{"compound": "orthorhombic BaCeAgSe2S", "space_group": "Cmcm", "method": "r2SCAN+rVV10", "average electron effective mass [m₀]": 0.87}
{"compound": "orthorhombic FePd3O6", "space_group": "Cmmm", "method": "r2SCAN+U", "average electron effective mass [m₀]": 0.91}
{"compound": "ZnGa2Se3S", "space_group": "P1", "method": "r2SCAN", "average electron effective mass [m₀]": 0.20}
{"compound": "cubic Ca3AsBr3", "space_group": "Pm-3m", "method": "r2SCAN+rVV10", "average electron effective mass [m₀]": 0.50}
{"compound": "monoclinic MnS6Br2", "space_group": "C2/m", "method": "r2SCAN+rVV10", "average electron effective mass [m₀]": 0.81}
{"compound": "monoclinic RbCoVSe3", "space_group": "P2_1/m", "method": "r2SCAN", "average electron effective mass [m₀]": 15.00}
{"compound": "monoclinic Cu2HgI2Cl2", "space_group": "P2", "method": "r2SCAN+rVV10", "average electron effective mass [m₀]": 0.29}
{"compound": "triclinic CuSeO4·5H2O", "space_group": "P-1", "method": "r2SCAN+rVV10", "average electron effective mass [m₀]": 37.00}